First-principles data

We ran r2SCAN on an In atom (neighbours O at 2.03, 2.04, 2.11, 2.16 and 2.19 Å; nearest metal In at 3.13 Å) in amorphous ternary oxide containing indium and gallium in a mole ratio of 2 to 1 (defect-free, melt-quenched sample 4) (remark: not checked against measurements; a learned potential made the glass) and found that its initial-state In 1s binding energy relative to the average for indium in the defect-free film is -0.43 eV.
We ran r2SCAN on an In atom (bonded to 5 O; 3.96 Å from the defect) at interstitial H (charge +1; as a hydroxyl; nearest metals Zn at 2.4 Å, In at 2.6 Å, In at 2.8 Å, In at 2.8 Å and In at 3.4 Å) in amorphous ternary oxide containing indium and zinc in a mole ratio of 2 to 1 (remark: not checked against measurements; a learned potential made the glass; includes a lasting rearrangement of the glass; without the cell's charged background, about 0.2 eV higher per unit of positive charge; with the core hole its sign may differ) and found that its initial-state In 1s binding energy relative to the average for indium in the defect-free film is 0.21 eV and its In 1s binding energy shift without final-state effects, relative to the same atom in the absence of the defect is 0.19 eV.
When an In atom (bonded to 6 O; 3.26 Å from the defect) at interstitial H (charge -1; as a hydroxyl; nearest metals Zn at 2.5 Å, In at 2.6 Å, In at 2.9 Å, In at 2.9 Å and In at 3.0 Å) in amorphous ternary oxide containing indium and zinc in a mole ratio of 5 to 1 is calculated with r2SCAN (remark: not checked against measurements; a learned potential made the glass; it may ionize in a larger cell; metals trap two of the electrons, and in HSE06 such forms are almost never as stable as charge +1; without the cell's charged background, about 0.2 eV higher per unit of positive charge; with the core hole its sign may differ), the initial-state In 1s binding energy relative to the average for indium in the defect-free film is 0.16 eV and the In 1s binding energy shift without final-state effects, relative to the same atom in the absence of the defect is 0.20 eV.
We ran r2SCAN on an In atom (with a share of the trapped electrons; neighbours O at 2.19, 2.20, 2.25, 2.33 and 2.50 Å; nearest metal In at 2.95 Å; 2.49 Å from the defect) at an O vacancy holding one H (charge -1; as H on metal; the missing O was bonded to 1 In, 1 Ga and 1 Zn; nearest metals In at 1.9 Å, Ga at 2.0 Å, Zn at 2.4 Å, In at 2.5 Å and Ga at 3.0 Å) in amorphous InGaZnO_x (In/Ga/Zn molar ratio 3/2/1) (remark: not checked against measurements; a learned potential made the glass; it may ionize in a larger cell; metals trap two of the electrons, and in HSE06 such forms are almost never as stable as charge +1; includes a lasting rearrangement of the glass; without the cell's charged background, about 0.2 eV higher per unit of positive charge; with the core hole its sign may differ) and found that its initial-state In 1s binding energy relative to the average for indium in the defect-free film is 0.33 eV and its In 1s binding energy shift without final-state effects, relative to the same atom in the absence of the defect is -0.01 eV.
When an In atom (neighbours O at 2.01, 2.18, 2.19, 2.31 and 2.34 Å; H at 1.86 Å; nearest metal In at 3.12 Å; 1.86 Å from the defect) at an O vacancy holding one H (charge +1; as H on metal; the missing O was bonded to 3 In and 1 Ga; nearest metals In at 2.0 Å, In at 2.1 Å, Ga at 2.1 Å, In at 2.7 Å and Ga at 3.7 Å) in amorphous In-Ga oxide (In:Ga = 3:1) is calculated with r2SCAN (remark: not checked against measurements; a learned potential made the glass; without the cell's charged background, about 0.2 eV higher per unit of positive charge; with the core hole its sign may differ), the initial-state In 1s binding energy relative to the average for indium in the defect-free film is 0.10 eV and the In 1s binding energy shift without final-state effects, relative to the same atom in the absence of the defect is 0.31 eV.